We ran HSE06 on r2SCAN geometries on an O atom (bonded to 2 In and 2 Zn; 3.40 Å from the defect) at an O vacancy holding two H (charge 0; as two H on metals; the missing O was bonded to 3 In and 1 Zn; nearest metals In at 1.7 Å, Zn at 2.3 Å, In at 2.4 Å, In at 2.7 Å and In at 3.6 Å) in amorphous In-Zn-O with In:Zn = 1:3 (remark: such values missed their lab check; a learned potential made the glass) and found that its ¹⁷O NMR quadrupolar coupling parameter C_Q is 2.85 MHz.

When an O atom (bonded to 1 In and 3 Zn; 2.80 Å from the defect) at interstitial H (charge -1; as H on metal; nearest metals Zn at 1.8 Å, In at 2.0 Å, In at 3.3 Å, In at 3.3 Å and In at 3.4 Å) in amorphous In-Zn oxide (In:Zn = 5:1) is calculated with HSE06 on r2SCAN geometries (remark: such values missed their lab check; a learned potential made the glass; usually not the lowest form at this charge), the ¹⁷O NMR quadrupolar coupling parameter C_Q is -1.42 MHz.